Calculated properties

antimony selenide (Pnma) (-0.5% uniaxial strain along [001]) was studied in PBE+D3(BJ), where its hole effective mass (harmonic mean over directions) equals 0.400 m₀, its ΔE vs. the undeformed cell equals 0.105 meV atom⁻¹ and its uniaxial stress (tension positive) equals -0.238 GPa. GeSiO4 (C2) was studied in r²SCAN+D3(BJ) (remark: doubtful), where its hole effective mass (harmonic mean over directions) equals 3.451 m₀. Within r²SCAN, Cu4ICl3 (P-43m) (-3% biaxial strain in the (111) plane, other dimensions held) is found to have a hole effective mass (harmonic mean over directions) of 0.812 m₀, a ΔE vs. the undeformed cell of 15.70 meV atom⁻¹ and a mean in-plane normal stress in the tension-positive convention of -3.711 GPa. RbHg2BO3F2 (R32) was studied in mBJ (remark: doubtful), where its hole effective mass (harmonic mean over directions) equals 2.683 m₀. Within PBE+D3(BJ), silver aluminum telluride (I-42d) (+1.5% biaxial strain in the (001) plane) is found to have a hole effective mass (harmonic mean over directions) of 0.286 m₀, a ΔE vs. the undeformed cell of 1.735 meV atom⁻¹ and a mean in-plane normal stress in the tension-positive convention of 0.575 GPa. CdPbTe2 (P3m1) was studied in optB88-vdW, where its hole effective mass (harmonic mean over directions) equals 0.685 m₀. InGaAl2O6 (R3) was studied in PBE+D3(BJ) (remark: doubtful), where its hole effective mass (harmonic mean over directions) equals 1.658 m₀. SnGeS4 (P3m1) was studied in PBE+D3(BJ), where its hole effective mass (harmonic mean over directions) equals 0.936 m₀. Within PBEsol+D3, Mg3H4O5 (P-3m1) (+2% uniaxial strain along [1-100], other dimensions held) is found to have a hole effective mass (harmonic mean over directions) of 1.284 m₀. Within r²SCAN, PZT 50/50 (P4mm) is found to have a hole effective mass (harmonic mean over directions) of 0.542 m₀. Within PW91, Al4PAs3 (Cm) (on the lattice of Ga4PAs3) is found to have a hole effective mass (harmonic mean over directions) of 0.254 m₀. HfSnS3Se (P3m1) was studied in PBE, where its hole effective mass (harmonic mean over directions) equals 0.330 m₀. Sc4In3N7 (C2/m) (+2% uniaxial strain along [010]) was studied in PBEsol, where its hole effective mass (harmonic mean over directions) equals 0.457 m₀. rock-salt strontium sulfide (Fm-3m) (at 1.5 GPa) was studied in PBE, where its hole effective mass (harmonic mean over directions) equals 0.536 m₀. Al5P3As2 (R3m) was studied in PBE+D3(BJ), where its hole effective mass (harmonic mean over directions) equals 0.309 m₀. Within PBEsol, willemite-II Si3N4 (I-43d) (remark: doubtful) is found to have a hole effective mass (harmonic mean over directions) of 1.316 m₀.